First-principles data

With vdW-DF-cx, we obtain for rhombohedral Ta5WTiC7 (R3m, No. 160) (remark: doubtful: it includes the strain energy of another functional's geometry) an E_f of -0.62 eV per atom.